hybrid DFT (HSE06) run on rutile GeO2 in P42/mnm, Ir on Ge's site, in its lowest form at each charge (remark: not checked against measurements) finished: relaxation volume (charge 0) = 4.4 Å³
G0W0@ωB97X-D3(BJ)//ωB97X-D3(BJ) run on gaseous SiH3(OH), name: silanol finished: binding energy of occupied level 1 (counted from the highest, with levels of like energy grouped) = 11.8 eV, binding energy of occupied level 2 (counted from the highest, with levels of like energy grouped) = 12.4 eV, binding energy of occupied level 3 (counted from the highest, with levels of like energy grouped) = 13.9 eV, binding energy of occupied level 4 (counted from the highest, with levels of like energy grouped) = 14.0 eV, binding energy of occupied level 5 (counted from the highest, with levels of like energy grouped) = 16.7 eV, binding energy of occupied level 6 (counted from the highest, with levels of like energy grouped) = 19.4 eV